Crystal	Symmetry	Functional	Remark	Result
LiCo3Ga4	Pmmm	r2SCAN+DMFT at 600 K with a fixed double counting, paramagnetic, with an assumed rate for phonons	with mostly assumed scattering	DMFT resistivity at 600 K 57.5 μΩ cm; thermopower S (DMFT, PM phase, 600 K) -7 μV/K
Ag<sub>2</sub>GeTeS<sub>2</sub>	Imm2	TASK	-	calculated E<sub>g</sub>,dir^TASK − E<sub>g</sub>,fund^TASK 0.00 eV
Rh<sub>4</sub>ZnSi<sub>2</sub>	P4/mmm	r2SCAN with the coupling to phonons	-	electronic heat capacity coefficient γ<sub>el</sub> (r2SCAN functional) 6.07 mJ/(mol K²)
Sr6YGa(BO3)6	R-3	DFT-r2SCAN	-	calculated E<sub>g</sub> 5.4 eV